corundum-type In₂S₃, sulfur self-interstitial (Sᵢ), defect formation energy minimized over growth conditions; r²SCAN with HSE06 band edges (remark: further charges may be stable); formation energy with the Fermi level at midgap 1.00 eV
15R-MnBaO₃, neutral manganese-site vacancy (VMn), 6c site (0, 0, 0.36), under Mn-rich conditions; r²SCAN+U; formation energy 8.5 eV
alpha-Al₂O₃ (space group R3̄c, No. 167), hydrogen–nitrogen defect pair (Hᵢ–N(O)); PBE0 (remark: N_O–H_i(+4) may not be converged; the host may rearrange around N_O–H_i(+4)); metastable trap level Et − Ev (4+/3+) 1.01 eV
Ca-Zn-Sn compound CaZnSn (space group P6₃mc, No. 186), (101̄2) facet, top layer a half-occupied layer of Zn, then Sn; r2SCAN; work function Φ 4.0 eV
magnesium cadmium oxide Mg₂CdO₃ (space group P3̄m1, No. 164), lithium substitutional on magnesium (LiMg); r²SCAN with HSE06 band edges (remark: further charges may be stable); trap level Et − Ev (0/−) 1.02 eV; trap depth Ec − Et (0/−) 2.63 eV
4H-SiC (space group P6₃mc, No. 186), boron–boron defect pair (BC–BC); HSE06; magnetic moment (q = +1) 1 μ_B; magnetic moment (q = 0) 0 μ_B; magnetic moment (q = -1) 1 μ_B; magnetic moment (q = -2) 0 μ_B
zircon-type HfSiO₄, nitrogen substitutional on oxygen (NO); PBE0 (remark: N_O(+5) may not be converged; the host may rearrange around N_O(+5)); trap level Et − Ev (5+/2+) 1.32 eV
Al₃O₃N (space group Pnma, No. 62), (100) facet, top layer a half-occupied layer of Al₂O₂, then AlON, from the bulk band edges; r2SCAN; ionization energy 5.9 eV
LaBiCu2O2Se2 (space group P4mm), Pb on Bi's site, in the growth that favours it most; r²SCAN with HSE06 band edges; ΔEf(q = 0) with the Fermi energy at the VBM 0.72 eV; ΔEf(q = -1) with the Fermi energy at the VBM 0.73 eV
CdAl4O7 (space group C2/c), (111) surface, ending in Cd over Al, from the bulk band edges; r2SCAN; ionization energy 7.9 eV
niobium iron antimonide NbFeSb (space group F4̄3m, No. 216), oxygen substitutional on antimony (OSb), defect formation energy minimized over growth conditions; r²SCAN with HSE06 band edges (remark: further charges may be stable); ΔEf(q = -1) with the Fermi energy at the VBM 7.00 eV; ΔEf(q = -2) with the Fermi energy at the VBM 8.14 eV; ΔEf(q = -3) with the Fermi energy at the VBM 9.04 eV
Ga2SiSe (space group I-42d), N on Se's site; HSE06; trap level Et − Ev (0/−) 0.03 eV; trap depth Ec − Et (0/−) 1.72 eV
SnTe2 (space group Pbca), (001) surface, ending in Te over Sn; r²SCAN+rVV10; direction-averaged surface stress (tensile positive) 0.6 N/m
zinc-blende GaAs (space group F-43m), Se on As's site next to Te on As's site; HSE06; Eb (positive if bound) for Fermi energy at the valence band edge -0.28 eV; Eb (positive if bound) for Fermi energy at mid-gap -0.28 eV; Eb (positive if bound) for Fermi energy at the conduction band edge -0.28 eV; Eb (positive if bound) for neutral defects -0.28 eV
α-V₂O₅, molybdenum substitutional on vanadium (Mo(V)); r²SCAN+rVV10 with HSE06 band edges (remark: further charges may be stable); trap level Et − Ev (+/0) 2.71 eV; trap depth Ec − Et (+/0) 0.55 eV
Zr₀.₇₅Hf₀.₂₅Se₃ (space group P2₁/m, No. 11), random solid solution; HSE06; calculated energy gap including spin-orbit interaction 0.99 eV; calculated direct band gap 1.36 eV; calculated Eg bowing factor -0.06 eV
Bi2O2(TeO3) (space group Aem2), Te on Bi's site, site 4c at 0.12 0.25 0; HSE06 (remark: further charges may be stable); trap level Et − Ev (+/0) 3.13 eV; trap depth Ec − Et (+/0) 0.01 eV
Pt-Cu-Zn compound PtCu₂Zn (space group P4/mmm, No. 123), (001) facet, top layer PtZn, then 2 Cu and, on the other side, top layer 2 Cu, then PtZn; r2SCAN; average surface energy 1.77 J/m2; isotropic part of the mean tensile surface stress 1.7 N/m
strontium cerium iodide SrCeI₄ (space group C2/c, No. 15), (110) facet, top layer SrI, then I; r2SCAN; direction-averaged surface stress (tensile positive) 0.2 N/m
Fe-Al compound FeAl₆ (space group Cmcm, No. 63), (001) facet, top layer 2 Al, then Al and, on the other side, top layer Al, then FeAl₂; r2SCAN; average surface energy 1.35 J/m2; isotropic part of the mean tensile surface stress 2.7 N/m
L10 TiGa (space group P4/mmm), (110) surface, ending in TiGa over TiGa; r2SCAN; direction-averaged surface stress (tensile positive) 3.4 N/m
calcium germanide Ca₃Ge₄ (space group P6₃/m, No. 176), aluminum substitutional on germanium (AlGe), Wyck. 6h, x/a = 0.37, y/b = 0.06, z/c = 0.25, allowed chemical potentials that minimize the defect's E_f; r²SCAN with HSE06 band edges; formation energy with the Fermi level at midgap 0.64 eV
zinc-blende InP (space group F4̄3m, No. 216), vacancy–beryllium defect pair (VIn–BeIn); HSE06 (remark: Be_In–v_In(0) can rearrange into a lower defect; the host may rearrange around Be_In–v_In(0); Be_In–v_In can rearrange into a lower defect); trap level Et − Ev (0/3−) 1.20 eV; trap depth Ec − Et (0/3−) 0.15 eV
TaSe3 (space group P21/m); r²SCAN+rVV10; exfoliation energy normalised by in-plane area 24.1 meV/Å²; exfoliation energy per atom 65 meV atom⁻¹; N(EF) of the monolayer 0.10 per eV per atom; monolayer band overlap 0.17 eV; work function of the layer 5.25 eV
AlZnON (space group Pmc2₁, No. 26), nitrogen-on-oxygen antisite defect (NO); r²SCAN with HSE06 band edges; luminescence band width at room temperature for capture of an electron by the defect with charge 0 0.45 eV
Zn3BeSe4 (space group I-42m), Zn on Be's site, in the growth that favours it most; r²SCAN with HSE06 band edges; ΔEf(q = 0) with the Fermi energy at the VBM 0.05 eV
MnCu3 (space group Pm-3m), dilute Sn solute; r2SCAN (remark: it replaces Mn; with a chemical potential of -0.18 eV for the replaced atom); solution energy referenced to the solute's elemental chemical potential -0.06 eV
Hf2MoO6 (space group P-1), (010) surface, ending in Hf over O; r²SCAN+U; Δz of surface Hf (positive away from the slab center) -0.56 Å
Zn₈TeSe₇ (space group F4̄3m, No. 216), tellurium-site vacancy (VTe); HSE06 (remark: further charges may be stable); trap level Et − Ev (2+/0) 1.13 eV; trap depth Ec − Et (2+/0) 0.94 eV
Hf2AlSi2 (space group Immm), (110) surface, ending in half a plane of Al over Si; r2SCAN; Δz of surface Al (positive away from the slab center) -0.12 Å
calcium scandium tungsten oxide Ca₂ScWO₆ (space group P2₁/c, No. 14), (010) facet, top layer O, then O and Ca, from the bulk band edges; HSE06; electron affinity 3.1 eV
barium lanthanum iron oxide Ba₂LaFe₃O₉ (space group P3̄m1, No. 164), (101̄1) facet, top layer a half-occupied layer of FeO₂, then BaO, from the bulk band edges; r2SCAN; ionization energy 4.5 eV